Calculated properties

At the r²SCAN level, Ca₂Pd₂Sn₃ (C2/m) shows an elastic constant C11 of 105 GPa, an elastic constant C12 of 44.2 GPa, an elastic constant C13 of 45.5 GPa, an elastic constant C22 of 117 GPa, an elastic constant C23 of 67.0 GPa and an elastic constant C33 of 99.0 GPa.

At the r²SCAN level, Sc₃Ni₈Al (R3m) shows a Sc 3d orbital occupancy per atom of 2.0, a centre of gravity of the occupied Sc 3d states with respect to the Fermi energy of -2.46 eV, a Ni 3d orbital occupancy per atom of 8.9, a centre of gravity of the occupied Ni 3d states with respect to the Fermi energy of -2.11 eV, an Al 3p orbital occupancy per atom of 2.5 and a centre of gravity of the occupied Al 3p states with respect to the Fermi energy of -3.81 eV.

At the r2SCAN+U level, ScCrNbO₆ (P3̄1c) shows a Vzz at the O nucleus of 3.89 ×10²¹ V/m², an O quadrupolar asymmetry parameter ηQ of 0.33, an O quadrupolar coupling magnitude of 2.40 MHz and a position of the highest-frequency peak in the oxygen NQR spectrum of 0.707 MHz.

At the r²SCAN level, LuGaF6 (Fm-3m) shows an energy offset between the first and second valence bands of 0.00 eV.

At the r²SCAN level, Ti₄VRh₃ (I4/mmm) shows an average Bader volume of Ti of 10.0 Å³, an average Bader volume of V of 14.1 Å³ and an average Bader volume of Rh of 20.8 Å³.

According to r²SCAN, BaPt₄Sn₁₂ (Im3̄) has a plasma frequency of 3.13 eV, a root-mean-square Fermi velocity of 4.70 ×10⁵ m/s and a bulk resistivity × electron mean free path of 26.8 ×10⁻¹⁶ Ω m².

At the r²SCAN level, KCe2PaO6(O2) (P2/m) shows a r2SCAN band gap without spin-orbit coupling of 1.44 eV.

At the r²SCAN level, wurtzite-kesterite copper zinc silicon sulfide shows an average Bader volume of Cu of 13.7 Å³, an average Bader volume of Zn of 12.8 Å³, an average Bader volume of Si of 6.1 Å³ and an average Bader volume of S of 24.3 Å³.